Calculated properties

Q: What does r2SCAN+rVV10 give for wurtzite GaN, 180° domain wall, (21-30) wall plane (IDB* structure, kink-kink separation 2.5 cells, kink-mediated wall motion using the existing kinks, ε<sub>biax</sub> = -3% (⊥ polar axis)) (remark: not checked against measurements; small changes of the gap are unreliable)?
A: The calculated band gap (of a single domain, on the supercell's k-mesh) is 2.4 eV, the calculated band gap (with the walls, on the supercell's k-mesh) is 2.5 eV, the VBM energy measured from the VBM of a single domain is -0.02 eV and the conduction band offset relative to a single domain is 0.07 eV.

Task: estimate the transition-state theory on rev-vdW-DF2//r2SCAN+rVV10 (no better than guessing on published processes) result for the initial uptake of (ethylcyclopentadienyl)(pyrrolyl)ruthenium with no inhibitor on pair of bare Ru(0001) and, as its reference, amorphous SiO<sub>2</sub> with 4.1 OH/nm² (precursor partial pressure 10 Pa) (remark: this method missed its lab check on sticking probabilities; first steps on ideal surfaces, not a film's selectivity; one patch of a glass that a learned potential made; the limits are for a further step that takes 1 s or no time; the slab has a lower form; this approach missed its lab check on selectivity; uptake on Ru(0001) may be too high; uptake on SiO2 is rough).
Answer: lower limit of log10 r<sub>uptake</sub>(Ru(0001)) − log10 r<sub>uptake</sub>(SiO<sub>2</sub>) at 150 °C 0.0 and maximum log10 ratio of uptake rates, Ru(0001) over SiO<sub>2</sub>, at 150 °C (upper bound) 6.9

Task: estimate the PW6B95-D3(BJ)//ωB97X-D3(BJ) result for gaseous Mo(SiCl3)Cl3 (remark: the singlet is spin-contaminated, so the true gap may be twice this).
Answer: singlet–triplet gap (E<sub>S</sub> − E<sub>T</sub>) 32.5 kJ mol⁻¹

Task: estimate the PBEsol + defect scattering theory result for a Sb<sub>i</sub> center in cubic CoSi<sub>2</sub> (cobalt disilicide) [Fm-3m] (remark: not checked against measurements; may not be converged with the cell's size).
Answer: residual resistivity per atomic percent in the dilute limit 8.52 μΩ cm per at.%

Task: estimate the LAK + a wind-force scattering model result for the hop of a host Au atom into an adjacent Au vacancy in monoclinic AuAl [P2<sub>1</sub>/m] (hop of 2.96 Å from Au Wyckoff position 2e (closest atom Al, 2.61 Å away) to a symmetry-equivalent position, Δr = (0.38, -0.5, 0.04) in reduced coordinates of the β = 92° cell) (remark: the same calculation in r2SCAN missed its lab check).
Answer: electron-wind parameter K = ρZ_wind for I ∥ jump vector, counted negative when the wind drives the atom along the electron flow -265 uOhm cm

Q: What does HSE06 give for Bi on Hf's site in HfO2 [P42/nmc] (remark: this method missed its lab check)?
A: The highest stable defect charge state is 1 e and the lowest stable defect charge state is -1 e.

Task: estimate the r2SCAN+rVV10 result for an isolated slab with 8 metal-atom layers built from bulk ferroelectric Pca21 ZrO<sub>2</sub> in the (011) orientation (biaxially strained by +3%, positive and negative faces capped with OH⁻ and H⁺ respectively, 1 of each per 40 Å² cell, polar axis [001]) (remark: not checked against measurements).
Answer: d_7,8 (cation layers numbered from the P+ surface) 1.512 Å

Task: estimate the HSE06 ΔSCF on r2SCAN+rVV10 geometries result for a Te atom (bonded to 2 Si) of gaseous bis(trimethylsilyl)tellurium (Te(SiMe3)2) (isolated molecule) (remark: its lab check passed, but lacked some of these elements; its calibration, in a metal, may not carry over).
Answer: Te 3d5/2 core-electron binding energy (CEBE) relative to vacuum after calibration to a single measured line 578.47 eV

Task: estimate the transition-state theory on optB88-vdW//r2SCAN+rVV10 result for the reaction Ru(EtCp)2 → Ru(EtCp)* + EtCp* (Ru(EtCp)2 = bis(ethylcyclopentadienyl)ruthenium) at a full inhibitor layer of trimethoxy(propyl)silane (bound by Si(nPr)(OMe)3 → SiC5H13O2* + CH2O* + ½ H2; 2.0 per nm²) on clean (110) surface of tungsten (surface cell area 1.48 nm², p = 10 Pa) (remark: not checked against measurements; a structure isn't fully relaxed; from a constrained structure, not a true saddle; includes a rearrangement of the surface; the inhibitors move aside, over an unknown barrier; with estimated vibrations).
Answer: log10 of the forward rate constant from the adsorbed state (s⁻¹) at 250 °C -27.9

Q: What does rev-vdW-DF2 give for acetylacetonate release Ir(C<sub>2</sub>H<sub>4</sub>)(acac)* → Ir(C<sub>2</sub>H<sub>4</sub>)* + acac* on iridium (111) (acac: acetylacetonate) (remark: this method missed its lab check; no saddle, and the path may rise further)?
A: The barrier along the proposed path, relative to the adsorbed reactant is 0.54 eV.

Q: What does harmonic transition-state theory on r2SCAN+rVV10//rev-vdW-DF2 give for *CH<sub>3</sub>C → *CH<sub>2</sub>C + *H on Al<sub>3</sub>Ti(110) (Al-terminated) (remark: the same calculation in rev-vdW-DF2 missed its lab check on barriers)?
A: The log10 of the forward rate coefficient in s⁻¹ at 200 °C is 6.8, the log10 of the forward rate coefficient in s⁻¹ at 300 °C is 7.8, the log10 of the forward rate coefficient in s⁻¹ at 400 °C is 8.5 and the log₁₀(k_−1/s⁻¹), reverse step, per site with θ = 1 for each reacting adsorbate, T = 300 °C is 9.3.

Q: What does HSE06 give for the B<sub>Si</sub>–As<sub>Si</sub> complex in quartz (silicon dioxide) [P3<sub>2</sub>21] (charge -1, spin 1/2, about C1 symmetry, nucleus: B with 4 O at 1.45 to 1.49 Å, part of the defect, 2.9 Å from the atom with the most spin) (remark: this charge is never the stable one)?
A: The ¹¹B quadrupolar coupling constant C<sub>Q</sub> is -0.30 MHz, the EFG asymmetry parameter η is 0.62, the spin-up minus spin-down electron count in the atom's Voronoi cell is -0.002 electrons, the N<sub>s</sub>↑ − N<sub>s</sub>↓ in the atom's PAW sphere is -0.002 electrons and the PAW-sphere p spin population of the atom is -0.003 electrons.